a single W adatom on a single pseudomorphic layer of Cu on Ir(111) was studied in r²SCAN+rVV10 (remark: this method missed its lab check on metal adatoms; the adatom is metastable, as it's lower once it enters or rearranges the surface; it's partly embedded in the top layer; the added element's arrangement is assumed), where its adatom binding energy relative to the free atom (negative = bound) equals -5.286 eV.
Within r²SCAN+rVV10, a lone Cu adatom on the Pd-alloyed Al(111) surface, with Pd in 25% of top-layer sites (remark: this method missed its lab check on metal adatoms; the adatom is metastable, as it's lower once it enters or rearranges the surface; the adatom is partly embedded, or the surface buckles under it; probably depends on the cell's size; the added element's arrangement is assumed) is found to have an adatom binding energy relative to the free atom (negative = bound) of -3.293 eV.
a single Si adatom on Rh(110) was studied in r²SCAN+rVV10 (remark: not checked against measurements; the slab's magnetism may be an artefact), where its adatom binding energy relative to the free atom (negative = bound) equals -6.758 eV.
a single Ni adatom on the Mg(0001) surface was studied in DFT-PBEsol (remark: the same calculation in r2SCAN+rVV10 missed its lab check on metal adatoms; the adatom is metastable, as it's lower once it enters or rearranges the surface), where its adatom binding energy relative to the free atom (negative = bound) equals -3.712 eV.